[vdW-DF] Cs₂NiF₆ [Fm-3m]: electron band mass = 7.37 m0
[PET-MAD-S 1.6 (machine-learned potential)] KBiSn₂O₆ [R3]: Voigt–Reuss–Hill shear modulus = 70.89 GPa, Young's modulus (Voigt–Reuss–Hill average) = 179.6 GPa, C11 = 241.2 GPa, C12 = 109.7 GPa, C13 = 67.50 GPa, C33 = 199.7 GPa
[BEEF-vdW] Ba2AuO2Br [R-3m]: mean atomic volume = 28.3 Å3/atom
[GGA-PBEsol] AlCu₁₁ [C2/m]: θ_D from elastic constants = 383.2 K
[GGA-PBEsol] LiCd2AlTe4 [I-42m]: computed E_g^dir = 1.541 eV
[SCAN0] C₂H₈ClN₅O [P-1]: computed E_g^dir = 6.886 eV
[MACE-MPA-0 (machine-learned potential)] SnSe [P6₃/mmc]: structural energy difference relative to the I4/mmm form = 30.76 meV/atom
[LDA] CrPd [P4/mmm] (remark: doubtful: it includes the strain energy of another functional's geometry): enthalpy of formation = 0.15 eV atom⁻¹